First-principles data

formula & symmetry & method & volume [Å³/atom] \\
\hline
VTa2Nb2 & P-1 & r2SCAN & 17.1 \\
Zr4V2CN5 & P3m1 & PET-OMAD-S (machine-learned potential) & 10.7 \\